| Formula | Space group | Method | Shortest Sr–Ir distance [Å] | Shortest Sr–Au distance [Å] |
|---|---|---|---|---|
| Sr8IrAu2 | C2/m | r2SCAN+rVV10 | 2.90 | 3.05 |